First-principles data

At the r2SCAN+rVV10 level, CaLaBi [I4/mmm] shows an average volume per atom of 33.1 A^3/atom.